First-principles data

Compound & Case & Method & Remark & Solute segregation energy, referenced to a substitutional site in bulk W (negative values favour segregation) [eV] \\
\hline
Si at the Σ3 (111)[1-10] symmetric tilt grain boundary in bcc W & substituting on the most compressed W site, one solute atom per 0.70 nm² & r2SCAN & this method missed its lab check & -1.36 \\